DFT results

trigonal NbGeCSi (11-20) [P3m1], 3.7 Å thin film by PET-OMAD-S (machine-learned potential) => surface energy 1.35 J/m2
rhombohedral NdGaO3 (neodymium gallium oxide) [R-3c] by PBEsol => calculated band gap 0.39 eV; vs lab value: NdGaO3 (Pnma): band gap = 3.8 eV (single crystal)